Calculated properties

Within DFT-r2SCAN, CaGa₆Al₂ [Immm, orthorhombic] is found to have an optical absorption per unit volume of a small spherical particle in water between 400 and 700 nm of 7.2 μm²/μm³ and an optical absorption per unit volume of a small spherical particle in water between 700 and 1350 nm of 3.3 μm²/μm³.
BiNi₂Te₃ [C2/m, monoclinic] was studied in r2SCAN+rVV10, where its optical absorption per unit volume of a small spherical particle in water between 400 and 700 nm equals 18 μm²/μm³ and its optical absorption per unit volume of a small spherical particle in water between 700 and 1350 nm equals 4.4 μm²/μm³.
Within DFT-r2SCAN, Ba₃Au₂Sn₂ [C2/m, monoclinic] is found to have an optical absorption per unit volume of a small spherical particle in water between 400 and 700 nm of 21 μm²/μm³ and an optical absorption per unit volume of a small spherical particle in water between 700 and 1350 nm of 8.3 μm²/μm³.
Within DFT-r2SCAN, NiPdCu2 [P4/mmm] is found to have an optical absorption per unit volume of a small spherical particle in water between 400 and 700 nm of 18 μm²/μm³ and an optical absorption per unit volume of a small spherical particle in water between 700 and 1350 nm of 4.0 μm²/μm³.
Within DFT-r2SCAN, Zr₂Rh₄Zn₃ [C2/m, monoclinic] is found to have an optical absorption per unit volume of a small spherical particle in water between 400 and 700 nm of 13 μm²/μm³ and an optical absorption per unit volume of a small spherical particle in water between 700 and 1350 nm of 5.0 μm²/μm³.
PtTi3N2 [P63/mmc] was studied in DFT-r2SCAN, where its optical absorption per unit volume of a small spherical particle in water between 400 and 700 nm equals 18 μm²/μm³ and its optical absorption per unit volume of a small spherical particle in water between 700 and 1350 nm equals 4.4 μm²/μm³.
La8PtAu2 [C2/m] was studied in DFT-r2SCAN, where its optical absorption per unit volume of a small spherical particle in water between 400 and 700 nm equals 20 μm²/μm³ and its optical absorption per unit volume of a small spherical particle in water between 700 and 1350 nm equals 3.8 μm²/μm³.
Within r2SCAN+rVV10, SrMo₆Te₈ [R3̄, rhombohedral] is found to have an optical absorption per unit volume of a small spherical particle in water between 400 and 700 nm of 6.3 μm²/μm³ and an optical absorption per unit volume of a small spherical particle in water between 700 and 1350 nm of 2.8 μm²/μm³.
Within DFT-r2SCAN, CuAu₇Ga₂Sb₂ [I4/mmm, tetragonal] is found to have an optical absorption per unit volume of a small spherical particle in water between 400 and 700 nm of 16 μm²/μm³ and an optical absorption per unit volume of a small spherical particle in water between 700 and 1350 nm of 1.9 μm²/μm³.
Within DFT-r2SCAN, La2ScRh4As3 [P-4m2] is found to have an optical absorption per unit volume of a small spherical particle in water between 400 and 700 nm of 11 μm²/μm³ and an optical absorption per unit volume of a small spherical particle in water between 700 and 1350 nm of 5.4 μm²/μm³.
La₃Cu₂Zn [Cmmm, orthorhombic] was studied in DFT-r2SCAN, where its optical absorption per unit volume of a small spherical particle in water between 400 and 700 nm equals 21 μm²/μm³ and its optical absorption per unit volume of a small spherical particle in water between 700 and 1350 nm equals 6.6 μm²/μm³.
Ca4IrGa [C2/c] was studied in DFT-r2SCAN, where its optical absorption per unit volume of a small spherical particle in water between 400 and 700 nm equals 31 μm²/μm³ and its optical absorption per unit volume of a small spherical particle in water between 700 and 1350 nm equals 6.2 μm²/μm³.
Within DFT-r2SCAN, In₂AsSe [R3̄m, rhombohedral] is found to have an optical absorption per unit volume of a small spherical particle in water between 400 and 700 nm of 7.8 μm²/μm³ and an optical absorption per unit volume of a small spherical particle in water between 700 and 1350 nm of 14 μm²/μm³.
Ni2Cu5Zn2 [Cm] was studied in DFT-r2SCAN, where its optical absorption per unit volume of a small spherical particle in water between 400 and 700 nm equals 20 μm²/μm³ and its optical absorption per unit volume of a small spherical particle in water between 700 and 1350 nm equals 3.9 μm²/μm³.
Within DFT-r2SCAN, MgPd₄Ga₃ [R3, rhombohedral] is found to have an optical absorption per unit volume of a small spherical particle in water between 400 and 700 nm of 19 μm²/μm³ and an optical absorption per unit volume of a small spherical particle in water between 700 and 1350 nm of 6.4 μm²/μm³.
PaOBrCl [R3m, rhombohedral] was studied in r2SCAN+rVV10, where its optical absorption per unit volume of a small spherical particle in water between 400 and 700 nm equals 0.42 μm²/μm³ and its optical absorption per unit volume of a small spherical particle in water between 700 and 1350 nm equals 11 μm²/μm³.
Ti₂Pt₉Cu [P4/mmm, tetragonal] was studied in DFT-r2SCAN, where its optical absorption per unit volume of a small spherical particle in water between 400 and 700 nm equals 8.0 μm²/μm³ and its optical absorption per unit volume of a small spherical particle in water between 700 and 1350 nm equals 2.7 μm²/μm³.
Within DFT-r2SCAN, PbY2O2 [I4/mmm] is found to have an optical absorption per unit volume of a small spherical particle in water between 400 and 700 nm of 29 μm²/μm³ and an optical absorption per unit volume of a small spherical particle in water between 700 and 1350 nm of 2.5 μm²/μm³.
Within DFT-r2SCAN, Sr₂FeO₃S [P4/nmm, tetragonal] is found to have an optical absorption per unit volume of a small spherical particle in water between 400 and 700 nm of 22 μm²/μm³ and an optical absorption per unit volume of a small spherical particle in water between 700 and 1350 nm of 9.2 μm²/μm³.
Within DFT-r2SCAN, Zr₂Nb₂Au [I4/mmm, tetragonal] is found to have an optical absorption per unit volume of a small spherical particle in water between 400 and 700 nm of 14 μm²/μm³ and an optical absorption per unit volume of a small spherical particle in water between 700 and 1350 nm of 4.3 μm²/μm³.
Within DFT-r2SCAN, Pt₉InGa₂ [P4/mmm, tetragonal] is found to have an optical absorption per unit volume of a small spherical particle in water between 400 and 700 nm of 10 μm²/μm³ and an optical absorption per unit volume of a small spherical particle in water between 700 and 1350 nm of 3.4 μm²/μm³.
Within DFT-r2SCAN, VCr₂Mn [F4̄3m, cubic] is found to have an optical absorption per unit volume of a small spherical particle in water between 400 and 700 nm of 9.5 μm²/μm³ and an optical absorption per unit volume of a small spherical particle in water between 700 and 1350 nm of 3.6 μm²/μm³.
YScAu₆ [Pmm2, orthorhombic] was studied in DFT-r2SCAN, where its optical absorption per unit volume of a small spherical particle in water between 400 and 700 nm equals 23 μm²/μm³ and its optical absorption per unit volume of a small spherical particle in water between 700 and 1350 nm equals 5.4 μm²/μm³.
Within DFT-r2SCAN, Pd₆S [P3̄1c, trigonal] is found to have an optical absorption per unit volume of a small spherical particle in water between 400 and 700 nm of 17 μm²/μm³ and an optical absorption per unit volume of a small spherical particle in water between 700 and 1350 nm of 4.6 μm²/μm³.